Calculated properties

According to DFT (PBEsol), the (110) MgRh2Si surface (Fm-3m) (10.5 Å film) (remark: doubtful) has a density of states within about 0.2 eV of the Fermi level of 0.365 states/eV per atom.

At the DFT (PBEsol) level, the (101) Ga2PdSc3 surface (P4/mmm) (9.4 Å film) shows a density of states within about 0.2 eV of the Fermi level of 0.786 states/eV per atom.

At the HSE12s level, a (100)-oriented film of CNbTi2 (about 10 Å thick (on the ordered crystal's own axes), with Hf for the outermost Ti) shows a density of states within about 0.2 eV of the Fermi level of 0.704 states/eV per atom.

At the HSE06 hybrid DFT level, the (100) AgNi2Zr2 surface (P4/mbm) (10.5 Å film) shows a density of states within about 0.2 eV of the Fermi level of 0.502 states/eV per atom.

According to DFT-LDA, Nb5Pd4Au (P4/mmm) has a density of states within about 0.2 eV of the Fermi level of 0.799 states/eV per atom.

At the r2SCAN meta-GGA level, the (10-10) surface of La4AuAg2Ga (R-3m) (4.6 Å film) (remark: doubtful) shows a density of states within about 0.2 eV of the Fermi level of 1.117 states/eV per atom.

According to HSE06 hybrid DFT, the (001) surface of PtCuAl4 (C2/m) (21.1 Å film) has a density of states within about 0.2 eV of the Fermi level of 0.299 states/eV per atom.

According to HSE06 hybrid DFT, a (100) film of FeRh2Ge (about 8 Å thick (on the ordered crystal's own axes), with Co for the outermost Fe) has a density of states within about 0.2 eV of the Fermi level of 0.336 states/eV per atom, a spin polarisation near the Fermi level of -27.13 % and a largest spin moment on one atom of 3.587 μB.

According to HSE06 hybrid DFT, the (110) Ag2Ba2Ca3 surface (C2/m) (12.6 Å film) has a density of states within about 0.2 eV of the Fermi level of 0.798 states/eV per atom.

According to SG4, the (110) Al5Co4Ni surface (P4/mmm) (6.0 Å film) has a density of states within about 0.2 eV of the Fermi level of 0.724 states/eV per atom.

At the HSE06 hybrid DFT level, the (0001) La2Pt6Zn surface (P-3m1) (18.2 Å film) shows a density of states within about 0.2 eV of the Fermi level of 0.189 states/eV per atom.

At the HSE06 hybrid DFT level, the (110) Sc3Si surface (Pnma) (8.2 Å film) shows a density of states within about 0.2 eV of the Fermi level of 0.661 states/eV per atom.

At the r2SCAN meta-GGA level, the (110) Co2Ni2Pd surface (I4/mmm) (7.2 Å film) shows a density of states within about 0.2 eV of the Fermi level of 0.956 states/eV per atom, a spin polarisation near the Fermi level of -73.99 % and a largest spin moment on one atom of 2.193 μB.

According to r2SCAN+SOC, the (010) surface of HfAu5 (Cmmm) (18.1 Å film) has a density of states within about 0.2 eV of the Fermi level of 0.450 states/eV per atom.

At the rev-vdW-DF2 level, Te6Ti2Zr (P-31m) shows a density of states within about 0.2 eV of the Fermi level of 0.465 states/eV per atom.

According to r2SCAN meta-GGA, the (11-20) ordered MnAs0.5Sb0.5 surface (P-6m2) (5.6 Å film) has a density of states within about 0.2 eV of the Fermi level of 0.471 states/eV per atom, a spin polarisation near the Fermi level of 6.05 % and a largest spin moment on one atom of 4.075 μB.